Calculated properties

Calculations on the (11$\bar{2}$0) surface of rhombohedral Ga$_{5}$P$_{2}$As$_{3}$ [R3m] (7.9 Å film) with SevenNet-0+D3(BJ) (machine-learned potential) yield a surface formation energy of 0.85 J/m². With GGA-PBE, we obtain for trigonal Ga$_{2}$AlP$_{2}$As [P3m1] a volume of 22.0 Å³/atom. With PBE0@PBE, we obtain for a freestanding sheet of 4H-tin disulfide [P6$_{3}$mc] (3 layers) an electron affinity of 4.76 eV. Experiment gives SnS2 (P-3m1) an electron affinity of 4.2 eV. With PET-OMat-S (machine-learned potential), we obtain for the (010) surface of orthorhombic bismuth(III) selenide (Bi$_{2}$Se$_{3}$) [Pnma] (4.1 Å film) a surface formation energy of 0.17 J/m².